First-principles data

Q: What does HSE06 + spin-orbit coupling give for a MgTe/InSb heterostructure on a (110) InSb substrate (remark: this method failed a lab check: barrier for electrons)?
A: The conduction band discontinuity ΔEc (positive if higher in InSb) is -1.315 eV.

Q: What does HSE06 + spin-orbit coupling give for In0.125Ga0.875Sb/Al0.875Ga0.125Sb on GaSb(001)?
A: The conduction band discontinuity ΔEc (positive if higher in Al0.875Ga0.125Sb) is 0.511 eV, the valence band discontinuity ΔEv (positive if higher in In0.125Ga0.875Sb) is 0.430 eV, the computed band gap of In0.125Ga0.875Sb is 0.453 eV and the computed band gap of Al0.875Ga0.125Sb is 1.394 eV.

Task: estimate the HSE06 + spin-orbit coupling result for an InP/InP0.875As0.125 heterostructure on a (001) InP0.875As0.125 substrate.
Answer: conduction band discontinuity ΔEc (positive if higher in InP0.875As0.125) -0.056 eV, valence band discontinuity ΔEv (positive if higher in InP) -0.061 eV, computed band gap of InP 1.343 eV and computed band gap of InP0.875As0.125 1.227 eV

Q: What does HSE06 + spin-orbit coupling give for CdSe/Zn0.25Cd0.75Se on GaSb(001)?
A: The conduction band discontinuity ΔEc (positive if higher in Zn0.25Cd0.75Se) is 0.119 eV, the valence band discontinuity ΔEv (positive if higher in CdSe) is -0.056 eV, the computed band gap of CdSe is 1.388 eV and the computed band gap of Zn0.25Cd0.75Se is 1.450 eV.

Task: estimate the HSE06 + spin-orbit coupling result for an InP/Ga0.3125In0.6875P heterostructure on a (001) InP substrate.
Answer: conduction band discontinuity ΔEc (positive if higher in Ga0.3125In0.6875P) 0.074 eV, valence band discontinuity ΔEv (positive if higher in InP) -0.129 eV, computed band gap of InP 1.384 eV and computed band gap of Ga0.3125In0.6875P 1.329 eV

Q: What does HSE06 + spin-orbit coupling give for a Hg0.4375Mg0.5625S0.1875Se0.8125/Cd0.1875Zn0.8125Te heterostructure on a (110) GaSb substrate?
A: The conduction band discontinuity ΔEc (positive if higher in Cd0.1875Zn0.8125Te) is 1.248 eV, the valence band discontinuity ΔEv (positive if higher in Hg0.4375Mg0.5625S0.1875Se0.8125) is -0.921 eV, the computed band gap of Hg0.4375Mg0.5625S0.1875Se0.8125 is 1.474 eV and the computed band gap of Cd0.1875Zn0.8125Te is 1.801 eV.

Q: What does HSE06 + spin-orbit coupling give for a Mg0.6875Cd0.3125S/Ge heterostructure on a (110) GaAs substrate (remark: this method failed a lab check: barrier for electrons)?
A: The conduction band discontinuity ΔEc (positive if higher in Ge) is -0.119 eV.

Q: What does HSE06 + spin-orbit coupling give for an In0.625Ga0.375As0.0625P0.9375/Ga0.5625In0.4375P heterostructure on a (001) GaAs substrate?
A: The conduction band discontinuity ΔEc (positive if higher in Ga0.5625In0.4375P) is 0.194 eV, the valence band discontinuity ΔEv (positive if higher in In0.625Ga0.375As0.0625P0.9375) is 0.091 eV, the computed band gap of In0.625Ga0.375As0.0625P0.9375 is 1.670 eV and the computed band gap of Ga0.5625In0.4375P is 1.955 eV.

Task: estimate the a dielectric-dependent hybrid + spin-orbit coupling result for a PbSn0.5Hf0.5O3/SrTiO3 heterostructure on a (001) KNbO3 substrate (remark: this method failed a lab check: barrier for electrons).
Answer: conduction band discontinuity ΔEc (positive if higher in SrTiO3) -0.121 eV

Task: estimate the HSE06 + spin-orbit coupling result for a Ga0.4375Al0.5625As/Ge heterostructure on a (110) GaAs substrate (remark: this method failed a lab check: barrier for electrons).
Answer: conduction band discontinuity ΔEc (positive if higher in Ge) -0.282 eV

Q: What does HSE06 + spin-orbit coupling give for a Ga0.3125In0.6875As/GaSb0.4375As0.5625 heterostructure on a (001) GaP0.3125Sb0.6875 substrate?
A: The conduction band discontinuity ΔEc (positive if higher in GaSb0.4375As0.5625) is 0.500 eV, the valence band discontinuity ΔEv (positive if higher in Ga0.3125In0.6875As) is -0.309 eV, the computed band gap of Ga0.3125In0.6875As is 0.473 eV and the computed band gap of GaSb0.4375As0.5625 is 0.664 eV.

Q: What does HSE06 + spin-orbit coupling give for an InP0.5625As0.4375/Al0.625In0.375As heterostructure on a (001) InP substrate?
A: The conduction band discontinuity ΔEc (positive if higher in Al0.625In0.375As) is 0.607 eV, the valence band discontinuity ΔEv (positive if higher in InP0.5625As0.4375) is 0.107 eV, the computed band gap of InP0.5625As0.4375 is 0.896 eV and the computed band gap of Al0.625In0.375As is 1.611 eV.

Task: estimate the HSE06 + spin-orbit coupling result for InP/In0.875Al0.125As on InP(110).
Answer: conduction band discontinuity ΔEc (positive if higher in In0.875Al0.125As) -0.224 eV, valence band discontinuity ΔEv (positive if higher in InP) -0.536 eV, computed band gap of InP 1.384 eV and computed band gap of In0.875Al0.125As 0.625 eV

Task: estimate the HSE06 + spin-orbit coupling result for an Al0.25In0.75P/Al0.125In0.875P heterostructure on a (001) InP substrate.
Answer: conduction band discontinuity ΔEc (positive if higher in Al0.125In0.875P) -0.163 eV, valence band discontinuity ΔEv (positive if higher in Al0.25In0.75P) -0.023 eV, computed band gap of Al0.25In0.75P 1.759 eV and computed band gap of Al0.125In0.875P 1.573 eV

Q: What does a dielectric-dependent hybrid + spin-orbit coupling give for a La0.5Bi0.5Ga0.75In0.25O3/AgTaO3 heterostructure on a (001) LSAT substrate (remark: this method failed a lab check: barrier for electrons)?
A: The conduction band discontinuity ΔEc (positive if higher in AgTaO3) is -0.816 eV.

Q: What does a dielectric-dependent hybrid + spin-orbit coupling give for a BaSnO3/Pb0.5Sr0.5SnO3 heterostructure on a (001) Pb0.5Sr0.5SnO3 substrate (remark: this method failed a lab check: barrier for electrons)?
A: The conduction band discontinuity ΔEc (positive if higher in Pb0.5Sr0.5SnO3) is 0.888 eV.